Calculated properties

| formula | symmetry | functional | remark | heat of formation [eV per atom] |
|---|---|---|---|---|
| In6N3PAs2 | P31m, no. 157 | HSE06 | - | 0.11 |
| ZrNbCSi | P-3m1, no. 164 | r2SCAN+D3(BJ)-ATM | - | -0.76 |
| Mo3S5Te | P3m1 | HSE06 | doubtful: it includes the strain energy of another functional's geometry | -0.50 |
| CsScTe2 | C2/c, no. 15 | r2SCAN | - | -1.40 |
| KRuO3 | P4/mmm | SevenNet-0 (machine-learned potential) | - | -1.16 |
| Cd2SiO4 | P-3m1, no. 164 | vdW-DF-cx | doubtful: it includes the strain energy of another functional's geometry | -1.84 |
| HfTi2O6 | C2, no. 5 | r2SCAN | doubtful: two programs disagree under PBEsol | -3.40 |
| CrCdInF6 | P312 | LDA | doubtful: it relaxed to a cell whose proportions differ from the given one's by over 8% | -2.37 |